First-principles data

crystal  symmetry  method  excess of the least direct gap over the band gap by DD-r2SCANH [eV]
Sr2AlNbO6  #164  DD-r2SCANH with spin-orbit coupling  0.00